PBEsol predicts that a Fe interstitial (Fe_i) in β-Si3N4 (most stable configuration on the diffusion path) (remark: the supercell may bias an open shell's anisotropy; not checked against measurements) has a lowest of the three principal elastic dipole components, charge +1, Fermi level pinned to the VBM (positive = lattice dilation) of 0.7 eV, a second-largest principal value of the elastic dipole tensor P_ij at q = +1 with the Fermi level at the valence band edge (positive sign for expansion) of 0.7 eV and a highest principal component of the elastic dipole tensor, P_max (charge state +1, Fermi level at the valence band maximum, positive for expansion of the host) of 4.8 eV. r2SCAN gives a Mo-vacancy complex (VTa–MoTa) in bcc Ta (most stable configuration on the diffusion path) (remark: the same calculation in PBEsol missed its lab check) a lowest eigenvalue of the elastic dipole tensor (positive for lattice expansion) of -14.5 eV, an intermediate principal elastic dipole component (sign convention: positive = expansive) of -13.1 eV and a largest principal value of the elastic dipole tensor (positive for lattice expansion) of -13.1 eV. RPBE gives an Ir dopant on a Mo site (IrMo) in alpha-MoSi2 (remark: not checked against measurements) a lowest eigenvalue of the elastic dipole tensor (positive for lattice expansion) of -3.9 eV, an intermediate principal elastic dipole component (sign convention: positive = expansive) of 1.3 eV and a largest principal value of the elastic dipole tensor (positive for lattice expansion) of 1.3 eV. HSE06 gives a Pt-vacancy complex (VSi–PtSi) in diamond cubic Si (most stable configuration of each charge state) a lowest of the three principal elastic dipole components, charge -2, Fermi level pinned to the VBM (positive = lattice dilation) of -39.7 eV, a second-largest principal value of the elastic dipole tensor P_ij at q = -2 with the Fermi level at the valence band edge (positive sign for expansion) of -18.1 eV and a highest principal component of the elastic dipole tensor, P_max (charge state -2, Fermi level at the valence band maximum, positive for expansion of the host) of -18.1 eV. DD-r²SCAN gives a Se dopant on an O site (SeO) in monoclinic ZrO2 (most stable configuration of each charge state) (remark: the supercell may bias an open shell's anisotropy; not checked against measurements) a lowest of the three principal elastic dipole components, charge -1, Fermi level pinned to the VBM (positive = lattice dilation) of 2.3 eV, a second-largest principal value of the elastic dipole tensor P_ij at q = -1 with the Fermi level at the valence band edge (positive sign for expansion) of 14.1 eV and a highest principal component of the elastic dipole tensor, P_max (charge state -1, Fermi level at the valence band maximum, positive for expansion of the host) of 27.3 eV. DD-r²SCAN gives a H–W defect pair (H_i–W_Hf) in ordered Hf0.5Zr0.5O2 (Pc, #7) (alloy with ordered site occupancies, energetically preferred defect structure taken separately for each charge) (remark: the supercell may bias an open shell's anisotropy; not checked against measurements) a lowest of the three principal elastic dipole components, charge +1, Fermi level pinned to the VBM (positive = lattice dilation) of -5.7 eV, a second-largest principal value of the elastic dipole tensor P_ij at q = +1 with the Fermi level at the valence band edge (positive sign for expansion) of 0.0 eV and a highest principal component of the elastic dipole tensor, P_max (charge state +1, Fermi level at the valence band maximum, positive for expansion of the host) of 2.1 eV. r2SCAN predicts that a F–F defect pair (FO–FO) in monoclinic HfO2 (P21/c, #14) (most stable configuration of each charge state) (remark: not checked against measurements) has a P_min (q = 0), lowest principal value of the elastic dipole tensor P_ij (P > 0 for expansion) of -8.5 eV, a second-largest principal component of the elastic dipole tensor for charge state 0 (positive if the defect expands the lattice) of 0.6 eV and a highest principal component of the elastic dipole tensor, P_max (charge state 0, positive for expansion of the host) of 2.3 eV. r2SCAN gives a H interstitial (H_i) in C54 TiSi2 (most stable configuration on the diffusion path) (remark: a rival form or path lies close; not checked against measurements) a lowest eigenvalue of the elastic dipole tensor (positive for lattice expansion) of 1.1 eV, an intermediate principal elastic dipole component (sign convention: positive = expansive) of 2.1 eV and a largest principal value of the elastic dipole tensor (positive for lattice expansion) of 2.9 eV. DD-r²SCAN gives a H–C defect pair (H_i–C_O) in α-quartz SiO2 (most stable configuration of each charge state) (remark: not checked against measurements) a lowest of the three principal elastic dipole components, charge +1, Fermi level pinned to the VBM (positive = lattice dilation) of -1.5 eV, a second-largest principal value of the elastic dipole tensor P_ij at q = +1 with the Fermi level at the valence band edge (positive sign for expansion) of 0.5 eV and a highest principal component of the elastic dipole tensor, P_max (charge state +1, Fermi level at the valence band maximum, positive for expansion of the host) of 3.6 eV. PBEsol predicts that an O interstitial (O_i) in rock-salt TaC (Fm-3m, #225) (most stable configuration on the diffusion path) (remark: not checked against measurements) has a lowest eigenvalue of the elastic dipole tensor (positive for lattice expansion) of 20.7 eV, an intermediate principal elastic dipole component (sign convention: positive = expansive) of 20.7 eV and a largest principal value of the elastic dipole tensor (positive for lattice expansion) of 26.1 eV. DD-r²SCAN predicts that Ge on Al's site next to interstitial H in wurtzite AlN (P63mc) (in its lowest form at each charge) (remark: the pair may not be bound; not checked against measurements) has a lowest of the three principal elastic dipole components, charge -2, Fermi level pinned to the VBM (positive = lattice dilation) of 12.1 eV, a second-largest principal value of the elastic dipole tensor P_ij at q = -2 with the Fermi level at the valence band edge (positive sign for expansion) of 20.3 eV and a highest principal component of the elastic dipole tensor, P_max (charge state -2, Fermi level at the valence band maximum, positive for expansion of the host) of 24.6 eV. r2SCAN predicts that Ga on Al's site in θ-Al2O3 (C2/m) (in its lowest form at each charge) (remark: not checked against measurements) has a P_min (q = 0), lowest principal value of the elastic dipole tensor P_ij (P > 0 for expansion) of 2.8 eV, a second-largest principal component of the elastic dipole tensor for charge state 0 (positive if the defect expands the lattice) of 2.9 eV and a highest principal component of the elastic dipole tensor, P_max (charge state 0, positive for expansion of the host) of 3.3 eV. HSE06 predicts that a Ni dopant on an Y site (NiY) in cubic Y2O3 (Ia-3, #206) (most stable configuration of each charge state) (remark: the supercell may bias an open shell's anisotropy; not checked against measurements) has a lowest of the three principal elastic dipole components, charge -1, Fermi level pinned to the VBM (positive = lattice dilation) of -7.7 eV, a second-largest principal value of the elastic dipole tensor P_ij at q = -1 with the Fermi level at the valence band edge (positive sign for expansion) of -7.7 eV and a highest principal component of the elastic dipole tensor, P_max (charge state -1, Fermi level at the valence band maximum, positive for expansion of the host) of -3.5 eV. PBEsol predicts that interstitial Cl in rutile SnO2 (P42/mnm) (in the lowest form on its migration path) (remark: a rival form or path lies close; not checked against measurements) has a lowest of the three principal elastic dipole components, charge +1, Fermi level pinned to the VBM (positive = lattice dilation) of 9.5 eV, a second-largest principal value of the elastic dipole tensor P_ij at q = +1 with the Fermi level at the valence band edge (positive sign for expansion) of 22.8 eV and a highest principal component of the elastic dipole tensor, P_max (charge state +1, Fermi level at the valence band maximum, positive for expansion of the host) of 29.8 eV. DD-r²SCAN gives B on Si's site next to a vacancy of Si in zinc-blende SiGe (F-43m) (an ordered alloy, in its lowest form at each charge) (remark: not checked against measurements) a P_min (q = 0), lowest principal value of the elastic dipole tensor P_ij (P > 0 for expansion) of -19.0 eV, a second-largest principal component of the elastic dipole tensor for charge state 0 (positive if the defect expands the lattice) of -11.2 eV and a highest principal component of the elastic dipole tensor, P_max (charge state 0, positive for expansion of the host) of -8.0 eV. r2SCAN gives a Pd dopant on a Si site (PdSi) in 4H-SiC (most stable configuration of each charge state) (remark: not checked against measurements) a P_min (q = 0), lowest principal value of the elastic dipole tensor P_ij (P > 0 for expansion) of 4.0 eV, a second-largest principal component of the elastic dipole tensor for charge state 0 (positive if the defect expands the lattice) of 11.5 eV and a highest principal component of the elastic dipole tensor, P_max (charge state 0, positive for expansion of the host) of 12.0 eV. RPBE gives a Ru-vacancy complex (VNi–RuNi) in fcc Ni (most stable configuration on the diffusion path) (remark: a rival form or path lies close; this method missed its lab check) a lowest eigenvalue of the elastic dipole tensor (positive for lattice expansion) of -0.3 eV, an intermediate principal elastic dipole component (sign convention: positive = expansive) of 0.0 eV and a largest principal value of the elastic dipole tensor (positive for lattice expansion) of 0.0 eV. PBEsol gives interstitial As in bixbyite In2O3 (Ia-3) (in the lowest form on its migration path) (remark: a rival form or path lies close; not checked against measurements) a lowest of the three principal elastic dipole components, charge +3, Fermi level pinned to the VBM (positive = lattice dilation) of 16.1 eV, a second-largest principal value of the elastic dipole tensor P_ij at q = +3 with the Fermi level at the valence band edge (positive sign for expansion) of 16.1 eV and a highest principal component of the elastic dipole tensor, P_max (charge state +3, Fermi level at the valence band maximum, positive for expansion of the host) of 26.3 eV. HSE06 gives a Mn interstitial (Mn_i) in diamond-cubic Ge (Fd-3m, #227) (most stable configuration of each charge state) a lowest of the three principal elastic dipole components, charge +1, Fermi level pinned to the VBM (positive = lattice dilation) of 4.2 eV, a second-largest principal value of the elastic dipole tensor P_ij at q = +1 with the Fermi level at the valence band edge (positive sign for expansion) of 6.3 eV and a highest principal component of the elastic dipole tensor, P_max (charge state +1, Fermi level at the valence band maximum, positive for expansion of the host) of 6.3 eV. RPBE gives a Be dopant on a Sc site (BeSc) in L12 Al3Sc (remark: not checked against measurements) a lowest eigenvalue of the elastic dipole tensor (positive for lattice expansion) of -2.7 eV, an intermediate principal elastic dipole component (sign convention: positive = expansive) of -2.7 eV and a largest principal value of the elastic dipole tensor (positive for lattice expansion) of -1.6 eV. PBEsol gives interstitial Si in wurtzite ZnO (P63mc) (in the lowest form on its migration path) (remark: a rival form or path lies close; not checked against measurements) a lowest of the three principal elastic dipole components, charge +4, Fermi level pinned to the VBM (positive = lattice dilation) of 15.8 eV, a second-largest principal value of the elastic dipole tensor P_ij at q = +4 with the Fermi level at the valence band edge (positive sign for expansion) of 20.4 eV and a highest principal component of the elastic dipole tensor, P_max (charge state +4, Fermi level at the valence band maximum, positive for expansion of the host) of 22.8 eV. HSE06 gives an Ar interstitial (Ar_i) in α-GaN (most stable configuration on the diffusion path) (remark: not checked against measurements) a P_min (q = 0), lowest principal value of the elastic dipole tensor P_ij (P > 0 for expansion) of 17.8 eV, a second-largest principal component of the elastic dipole tensor for charge state 0 (positive if the defect expands the lattice) of 17.8 eV and a highest principal component of the elastic dipole tensor, P_max (charge state 0, positive for expansion of the host) of 43.2 eV. PBEsol gives a Co-vacancy complex (VRh–CoRh) in face-centered cubic Rh (most stable configuration on the diffusion path) (remark: this method missed its lab check) a lowest eigenvalue of the elastic dipole tensor (positive for lattice expansion) of -13.9 eV, an intermediate principal elastic dipole component (sign convention: positive = expansive) of -13.4 eV and a largest principal value of the elastic dipole tensor (positive for lattice expansion) of -12.2 eV. HSE06 gives an oxygen divacancy (VO–VO) in monoclinic Ga2O3 (most stable configuration of each charge state) (remark: not checked against measurements) a lowest of the three principal elastic dipole components, charge +2, Fermi level pinned to the VBM (positive = lattice dilation) of -6.0 eV, a second-largest principal value of the elastic dipole tensor P_ij at q = +2 with the Fermi level at the valence band edge (positive sign for expansion) of 0.5 eV and a highest principal component of the elastic dipole tensor, P_max (charge state +2, Fermi level at the valence band maximum, positive for expansion of the host) of 5.3 eV. PBEsol predicts that a vacancy–Mn defect pair (VNi–MnNi) in MnP-type NiSi (most stable configuration on the diffusion path) (remark: a rival form or path lies close; not checked against measurements) has a lowest eigenvalue of the elastic dipole tensor (positive for lattice expansion) of -7.5 eV, an intermediate principal elastic dipole component (sign convention: positive = expansive) of -4.5 eV and a largest principal value of the elastic dipole tensor (positive for lattice expansion) of -1.8 eV. HSE06 gives an As-on-Ga antisite (AsGa) in CuAu-I ordered In0.5Ga0.5As (alloy with ordered site occupancies, energetically preferred defect structure taken separately for each charge) (remark: not checked against measurements) a P_min (q = 0), lowest principal value of the elastic dipole tensor P_ij (P > 0 for expansion) of 3.7 eV, a second-largest principal component of the elastic dipole tensor for charge state 0 (positive if the defect expands the lattice) of 5.1 eV and a highest principal component of the elastic dipole tensor, P_max (charge state 0, positive for expansion of the host) of 5.1 eV. r2SCAN predicts that substitutional F (FC) in diamond (C) (most stable configuration of each charge state) has a P_min (q = 0), lowest principal value of the elastic dipole tensor P_ij (P > 0 for expansion) of 17.0 eV, a second-largest principal component of the elastic dipole tensor for charge state 0 (positive if the defect expands the lattice) of 17.0 eV and a highest principal component of the elastic dipole tensor, P_max (charge state 0, positive for expansion of the host) of 25.4 eV. HSE06 predicts that interstitial H next to interstitial H in MgO (Fm-3m) (in its lowest form at each charge) (remark: not checked against measurements) has a P_min (q = 0), lowest principal value of the elastic dipole tensor P_ij (P > 0 for expansion) of 11.4 eV, a second-largest principal component of the elastic dipole tensor for charge state 0 (positive if the defect expands the lattice) of 11.4 eV and a highest principal component of the elastic dipole tensor, P_max (charge state 0, positive for expansion of the host) of 18.9 eV. HSE06 gives a vacancy–C defect pair (VAs–CAs) in ZB GaAs (most stable configuration of each charge state) a lowest of the three principal elastic dipole components, charge +2, Fermi level pinned to the VBM (positive = lattice dilation) of -4.1 eV, a second-largest principal value of the elastic dipole tensor P_ij at q = +2 with the Fermi level at the valence band edge (positive sign for expansion) of -3.4 eV and a highest principal component of the elastic dipole tensor, P_max (charge state +2, Fermi level at the valence band maximum, positive for expansion of the host) of 0.4 eV. DD-r²SCAN gives a Zn dopant on a Cu site (ZnCu) in Cu2O (Pn-3m, #224) (most stable configuration of each charge state) (remark: not checked against measurements) a lowest of the three principal elastic dipole components, charge +1, Fermi level pinned to the VBM (positive = lattice dilation) of 1.6 eV, a second-largest principal value of the elastic dipole tensor P_ij at q = +1 with the Fermi level at the valence band edge (positive sign for expansion) of 1.6 eV and a highest principal component of the elastic dipole tensor, P_max (charge state +1, Fermi level at the valence band maximum, positive for expansion of the host) of 3.1 eV. RPBE predicts that O on C's site next to a vacancy of C in rock-salt TiC (Fm-3m) (in the lowest form on its migration path) (remark: a rival form or path lies close; not checked against measurements) has a lowest eigenvalue of the elastic dipole tensor (positive for lattice expansion) of 0.3 eV, an intermediate principal elastic dipole component (sign convention: positive = expansive) of 0.7 eV and a largest principal value of the elastic dipole tensor (positive for lattice expansion) of 1.5 eV. DD-r²SCAN predicts that a silicon–oxygen divacancy (VSi–VO) in hafnon (HfSiO4) (most stable configuration of each charge state) (remark: the supercell may bias an open shell's anisotropy; not checked against measurements) has a lowest of the three principal elastic dipole components, charge -3, Fermi level pinned to the VBM (positive = lattice dilation) of 9.3 eV, a second-largest principal value of the elastic dipole tensor P_ij at q = -3 with the Fermi level at the valence band edge (positive sign for expansion) of 10.3 eV and a highest principal component of the elastic dipole tensor, P_max (charge state -3, Fermi level at the valence band maximum, positive for expansion of the host) of 19.5 eV.